Simulation summary

PBE0-D3(BJ) run on the gas-phase reaction SiH3Ph → SiH3 + Ph finished: r(Si-C), leaving ligand, reactant geometry = 1.867 Å, total Wiberg-Mayer bond order to the dissociating ligand = 0.92, relaxed force constant of the bond that breaks = 300 N/m, Bader charge of the leaving ligand in the reactant = -0.71 e, unrelaxed electronic dissociation energy = 419 kJ mol⁻¹
PBE0-D3(BJ)//ωB97X-D3(BJ) (ωB97X-V for some structures) run on gas-phase addition of CH₃OH to WOF₄ to form W(CH₃O)(OH)F₄ (remark: not checked against measurements) finished: Δ‡H at 298 K (singlet PES, referenced to separated reactants) = 39.5 kJ mol⁻¹
DD-r2SCAN run on InGaZnO₄ (P2/m, #10), Hf_In–Li_Zn, cation-ordered structure, lowest-energy configuration for each charge state (remark: the pair may not be bound; not checked against measurements) finished: relaxation volume of the defect with charge +2, electron chemical potential at the VBM = 3.8 Å3, relaxation volume ΔV_rel of the +2 charge state, Fermi energy at the conduction band edge = 11.2 Å3
scalar-relativistic CCSD(T) run on isolated neutral Cd–Hg atom pair, lowest-energy state found, with respect to the isolated atoms (remark: not checked against measurements) finished: pair potential V(r) at r = 2.6 Å = 0.486 eV, pair potential V(r) at r = 2.8 Å = 0.209 eV, pair potential V(r) at r = 3 Å = 0.077 eV
transition-state theory on r2SCAN+rVV10 (no better than guessing on published processes) run on wurtzite CoO(0001) with 5.7 bridging OH per nm² (a model of cobalt's native oxide) versus methylated amorphous SiO2 (a model of SiOCH), with 2.8 Si-CH3 and 1.4 OH per nm², initial uptake of bis(ethylcyclopentadienyl)ruthenium after the inhibitor acetylacetone (enol) (100 Pa; a full layer wherever it stays), precursor pressure of 10 Pa (remark: this method missed its lab check on sticking probabilities; first steps on ideal surfaces, not a film's selectivity; one patch of a glass that a learned potential made; the slab may have a lower form; this approach missed its lab check on selectivity; uptake on SiOCH may be too high; uptake on oxidised Co is rough) finished: decades of uptake selectivity, oxidised Co over SiOCH, at 250 °C = -11.1, decades of uptake selectivity, oxidised Co over SiOCH, at 350 °C = -10.1
PBEsol run on Al-doped polar orthorhombic Hf₀.₅Zr₀.₅O₂ (Pca2₁) with Al on 6.25% of cation sites and charge-compensating vacancies on 1.56% of O sites, (001) film, -2% biaxial strain, Hf₁₅Zr₁₅Al₂O₆₃ SQS cell, single domain, axis 1 = long axis, axis 3 ∥ P (fluorite reference) (remark: not checked against measurements) finished: e33 piezoelectric coefficient = -0.46 C m⁻², e31 piezoelectric coefficient = -0.49 C m⁻², e32 piezoelectric coefficient = -1.42 C m⁻², e15 piezoelectric coefficient = 0.01 C m⁻², e24 piezoelectric coefficient = 1.04 C m⁻²
r2SCAN (VASP) run on InP (F4̄3m, #216), carbon replacing phosphorus at the intrinsic stacking fault on the (111) plane, in the q = -1 charge state (remark: not checked against measurements; uncertain by about 0.005 eV from the potential step across the fault) finished: dopant segregation energy at the site closest to the fault plane, taken from the side of the polar fault with the lower dopant energy, negative values meaning segregation is favored = 0.036 eV, dopant segregation energy at the most favorable site near the fault, taken from the side of the polar fault with the lower dopant energy, negative values meaning segregation is favored = 0.010 eV
PBE0-D3(BJ)//ωB97X-D3(BJ) run on AlF₃ + Si₂H₆ → Al(SiH₃)F₂ + SiH₃F (silylation, gas phase) (remark: not checked against measurements) finished: Δ‡H at 298 K (singlet PES, referenced to separated reactants) = 62.8 kJ mol⁻¹
transition-state theory on rev-vdW-DF2//r2SCAN+rVV10 (no better than guessing on published processes) run on bare TiN(100) versus amorphous SiO2 with 4.1 OH per nm², initial uptake of tricarbonyl(trimethylenemethane)ruthenium after the inhibitor pyridine (100 Pa; a layer with a one-molecule gap in each cell wherever it stays), precursor at 10 Pa (remark: this method missed its lab check on sticking probabilities; first steps on ideal surfaces, not a film's selectivity; one patch of a glass that a learned potential made; the limits are for a further step that takes 1 s or no time; the reference surface relaxed to a lower form; the slab has a lower form; this approach missed its lab check on selectivity; uptake on TiN(100) may be too low) finished: lower-bound log₁₀ uptake-rate ratio, TiN(100)/SiO₂, at 250 °C = -14.4, lower-bound log₁₀ uptake-rate ratio, TiN(100)/SiO₂, at 350 °C = -13.9, upper limit of log10 of the uptake rate on TiN(100) over that on SiO₂ at 250 °C = -12.0, upper limit of log10 of the uptake rate on TiN(100) over that on SiO₂ at 350 °C = -7.5
r2SCAN run on BN (F-43m), vacancy of N, in its lowest form at each charge (remark: not checked against measurements) finished: defect relaxation volume for q = 0 = -1.1 Å3, minimum dE_f/dε over defect orientations for biaxial tensile strain in the (001) plane, charge state 0 = -30 meV/%, upper bound over defect orientations of the formation energy change per unit tensile biaxial strain in the (001) plane, defect charge 0 = 193 meV/%, lowest slope of formation energy vs. tensile strain among defect orientations, uniaxial stress along [110], charge 0 = -15 meV/%, rate of change of the formation energy with uniaxial-stress tensile strain along [110], q = 0, highest value over orientations = 97 meV/%
r2SCAN ΔSCF on HSE06 geometries run on a-HfO₂/a-In₂O₃ stack, Hf atom (bonded to 6 O at 2.04 to 2.33 Å; 1.9 Å from the defect's centre; 0.4 Å into the amorphous HfO2 from the interface) at an O vacancy with added 2 H (charge +4; 0.3 Å into the amorphous In2O3 from the interface) in a stack (remark: atoms' shifts narrowly missed their lab check; one small model of the interface; includes a wider rearrangement of the stack; atoms move off their sites; the passivant doesn't stay bonded at the defect; the frozen core made Hf's shifts 21% too large in test molecules) finished: ΔE_B(Hf 4f) relative to the same atom in the defect-free system = 0.50 eV
transition-state theory on optB88-vdW//r2SCAN+rVV10 run on NH₂/NH-terminated amorphous Si₃N₄ (4.3 NH₂/nm², 4.3 NH/nm²), dicarbonyl(cyclopentadienyl)(ethyl)ruthenium adsorbed, cell footprint 1.16 nm² (remark: not checked against measurements; one patch of a glass that a learned potential made; the slab has a lower form) finished: Arrhenius activation energy of molecular desorption at 250 °C = 0.82 eV, log10 of the molecular desorption rate constant in s⁻¹ at 150 °C = 7.9, log10 of the molecular desorption rate constant in s⁻¹ at 250 °C = 9.8, log10 of the molecular desorption rate constant in s⁻¹ at 350 °C = 11.0, log10 of the molecular desorption rate constant in s⁻¹ at 450 °C = 11.9
r2SCAN+rVV10 run on NH₂ adsorbed on the clean Mo(110) surface, molecular adsorbate, areal density 0.89 nm⁻² (remark: this method missed its lab check) finished: adsorption energy (negative if bound) = -3.79 eV
r2SCAN+rVV10 run on an N dangling bond (backed by three Ga) near the interface of Al2SiO5 on GaN(0001), 1.0 Å into the GaN from interface 2, the N face, (000-1), of GaN against Al2SiO5, total charge 0, reaction: N• + H2 → N-H + H (remark: one path at one site in one model; not checked against measurements) finished: forward barrier height = 0.21 eV, backward barrier = 0.58 eV, reaction energy = -0.37 eV
ωB97M-V//ωB97X-D3(BJ) run on gas-phase ion-pair formation e⁻ + SiCpF3 → SiCpF2⁺ (rearranged) + F⁻ + e⁻ (remark: not checked against measurements) finished: E_th (thermochemical, 0 K) = 10.21 eV
PBEsol run on TiO₂ in the rutile structure with Al on 2 of the Ti sites and 1 O site left vacant in 16 formula units, (110) layer lattice-matched by strain to IrO₂, lowest in energy of the arrangements tried, Cm space group, parent rutile cell axes with a ≤ b (remark: not checked against measurements; the rutile cell can't hold a distortion that may lower it; for one orientation of the dopants; the cell is polar, so this may be a frozen ferroelectric's response; undoped rutile TiO2 comes out much too soft; includes local shifts around the defects) finished: polarization estimated from nominal ionic charges = 31.6 μC cm⁻²